DFT results

A Ge substitutional on S in wurtzite CdS (#186) was studied in r2SCAN+rVV10 with HSE06 band edges, where its (0/-1) acceptor level above the valence band equals 1.64 eV and its (0/-1) acceptor level below the conduction band equals 0.59 eV. Within ωB97M-V//r2SCAN+rVV10, SF6 adsorbed on amorphous Si3N4 with 4.3 NH2 and 4.3 NH per nm² (coverage 0.86 per nm², intact) (remark: not checked against measurements; one small patch, and a learned potential made the glass; the surface is metastable, as it has a lower form) is found to have an adsorbate binding energy Eb (more negative = stronger binding) of -0.31 eV. Within HSE, Siᵢ diffusion in bixbyite In₂O₃ (path: the lowest for long-range travel, charge +4) (remark: not checked against measurements) is found to have a migration barrier Em of 2.47 eV, a migration volume (positive if pressure raises the barrier) of -6.5 Å³, a strain derivative of the migration barrier for biaxial strain in the (001) plane (tensile positive), minimum over orientations of -71 meV/%, a strain derivative of the migration barrier for biaxial strain in the (001) plane (tensile positive), maximum over orientations of 173 meV/%, a lower limit over orientations of the slope of hopping barrier versus tensile strain, uniaxial loading along [110] of -46 meV/% and a largest (most positive) strain coefficient of the migration energy among orientations, under uniaxial tension along [110] of 163 meV/%. The reaction Si-O + H2 → Si-H + H-O of one molecule with one Si-O bond in porous OSG (SiCOH) with CH3/Si = 2/3 (Si₂₇C₁₈O₄₅H₅₄ cell) (at one 1.63 Å bond picked as typical, with the attacked Si bonded to 3 O and 1 C, and the leaving O to 2 Si at an angle of 133° to the bond) was studied in rev-vdW-DF2 on r2SCAN+rVV10 geometries (remark: not checked against measurements; the glass is a bond-switching model), where its insertion energy of the intact molecule from the gas phase to a site beside the bond in the empty glass equals -0.09 eV. Within PBEsol ΔSCF on r2SCAN+rVV10 geometries, a surface O atom (bonded to 3 Hf; 1.7 Å below the surface's top heavy atom; one of 4 alike) of clean monoclinic HfO₂(001) slab (remark: its lab check passed, but had no case like this; the surface is metastable, as it has a lower form) is found to have an O 1s XPS binding energy on the vacuum scale with single-line experimental calibration of 536.46 eV and a binding energy offset of the oxygen 1s photoemission peak from the substrate's own peak of 0.28 eV. Hg₂Rb (#74) (r2SCAN structure, axes a < b < c) was studied in HSE06 + Boltzmann transport with a constant relaxation time (remark: the same calculation in r2SCAN missed its lab check on Hall coefficients for a constant mean free path), where its ordinary RH at 295 K (H ∥ a, low-field limit, negative if electron-like) equals -5.38 ×10⁻¹⁰ m³/C, its ordinary RH (B ∥ b, B → 0, 295 K) equals -4.08 ×10⁻¹⁰ m³/C, its low-field ordinary Hall coefficient RH at 295 K for B ∥ c equals -2.61 ×10⁻¹⁰ m³/C and its orientationally averaged weak-field ordinary Hall coefficient at 295 K equals -4.02 ×10⁻¹⁰ m³/C. 1/2[110](001) slip in AlN (#216) (between atomic planes 1.09 Å apart) was studied in PBEsol on r2SCAN geometries (remark: not checked against measurements), where its unstable SFE with out-of-plane relaxation only equals 4940 mJ/m². Within DD-RSH-CAM, Mn on a lattice site in diamond cubic Si (#227) (remark: this method missed its lab check) is found to have a minimum stable charge state of -1 e. The (111) ISF in Ge (#227) (under 3% compressive strain along the plane's normal, counting the work against that constant stress, repeated every 45 Å) was studied in HSE06 on r2SCAN geometries (remark: not checked against measurements), where its theoretical bandgap of the fault-free crystal equals 0.342 eV. Within DLPNO-CCSD(T)/CBS//B3LYP-D4 plus ωB97M-V/SMD solvation, the aqueous reaction HOOCCOOH + Ga(OH)2(NHGa(OH)2(H2O))(H2O) → Ga(OH)2(OC(O)(C(O)(OH)))(H2O) + Ga(OH)2(NH2)(H2O) (undissociated molecules at 1 mol/L in pure water, no explicit solvent) (remark: checked against only a few measurements) is found to have a ΔG of reaction (25 °C) of -36.7 kJ/mol. Within transition-state theory on optB88-vdW//r2SCAN+rVV10, Mo(CO)6 adsorbed on clean (001) surface of C54-TiSi₂ (1.57 nm² cell, gas at 10 Pa) (remark: not checked against measurements; includes a rearrangement of the surface; the adsorbed molecule has a nearly broken bond; the slab has a lower form) is found to have a log10 of the equilibrium fractional coverage by the intact molecule at 250 °C, ignoring reactions of 0.0. Ag-doped stepped Ir(211) (one dopant atom on the Ir site 2.2 Å below the surface) was studied in RPBE on rescaled rev-vdW-DF2 geometries (remark: the same calculation in rev-vdW-DF2 missed its lab check on pure metals), where its substitution energy of Ag for Ir relative to bulk Ag and bulk Ir equals 1.32 eV and its ΔE_seg (this site minus the equivalent site at 4.6 Å depth) equals -0.32 eV. the amorphous phase of Ru₈₀P₂₀ (without spin, neighbours within 0.45 Å of the summed covalent radii) was studied in r²SCAN (remark: a learned potential made the glass), where its mean P-Ru distance equals 2.45 Å and its mean Ru–Ru separation of neighbouring atoms equals 2.78 Å. Within r²SCAN, complex of one oxygen vacancy and 2 fluorine atoms near the a-Al₂O₃/a-InGaZn₄O₇ interface (0.2 Å into the amorphous Al2O3 from interface 1) (remark: one site in one model; not checked against measurements) is found to have a binding energy of 2 F relative to free atoms (positive = bound), in charge state 0 before and after of 9.90 eV. Within LAK ΔSCF on r2SCAN geometries, an O atom (bonded to 3 Hf at 2.15 to 2.20 Å and 1 Ru at 2.17 Å; 2.2 Å into the amorphous HfO2 from the electrode's outer plane) in a stack of Ru(0001)/amorphous HfO₂/Ru(0001) stack (remark: atoms' shifts narrowly missed their lab check; one small model of the interface; the stack has a lower, rebuilt form; the shift's zero is unsure by a few tenths of an eV) is found to have a ΔBE(O 1s) vs. the mean in amorphous HfO₂ at 3–5.5 Å from the metal of -0.10 eV. An O atom (of a hydroxyl; neighbours Ga at 1.87 Å (which has 4 O), Zn at 1.93 Å (4 O); H at 1.012 Å; 1.01 Å from the defect) at interstitial H (charge +1; as a hydroxyl; nearest metals Zn at 2.3 Å, Ga at 2.4 Å, Ga at 2.7 Å, Zn at 2.9 Å and Zn at 3.1 Å) in a-In–Ga–Zn–O with cation ratio In:Ga:Zn = 1:1:2 was studied in r²SCAN (remark: such values missed their lab check; a learned potential made the glass; includes a lasting rearrangement of the glass; the sign means little, as η is near 1), where its ¹⁷O quadrupole coupling constant (C_Q) equals 4.79 MHz and its EFG asymmetry parameter η equals 0.81.